DFT results

Calculations on aqueous [Co(NO3)(OH)(H2O)4]⁺ (octahedral, singlet, ligand bound by 1 O; ligand, in any protonation state: nitrate) with B3LYP-D4/C-PCM with no outer waters (remark: a closed shell was kept, though an open one is lower) yield a Co–O(ligand) distance of 1.921 Å, a cobalt–hydroxide bond length of 1.838 Å, a shortest Co–OH2 bond length of 1.924 Å and a longest Co–OH2 bond length of 1.973 Å.